tetragonal Ti6Nb2Pd3Pt [I4mm]; PET-OMAD-S (machine-learned potential) (remark: doubtful: the cell and its end members may not have kept one structure); mixing energy relative to Ti3NbPd2 and Ti3NbPt2 in the P4/mmm structure -5.296 meV per atom
Ti3NbPdPt [I4/mmm]; PBEsol (remark: doubtful: the cell and its end members may not have kept one structure); mixing energy relative to Ti3NbPd2 and Ti3NbPt2 in the P4/mmm structure -15.00 meV per atom